DFT results

DFT-PBEsol run on Al6N2P3As (space group P3m1), under biaxial strain of +2% in the (0001) plane finished: volume per atom = 17.7 Å3/atom
MACE-MPA-0 (machine-learned potential) run on NaPb2GaO4 (space group I-42m) finished: frequency of the lowest Γ-point optical mode (negative values denote imaginary frequencies) = 58.27 cm^-1
mTASK run on ordered MgTe0.2Se0.8 (space group Immm), under biaxial strain of -1% in the (100) plane finished: me* = 0.32 m_e
DFT-r2SCAN run on Mn2B (dimanganese boride) (space group I4/mcm), pressurized to 8 GPa finished: DOS within ~0.2 eV of EF = 0.755 states/eV per atom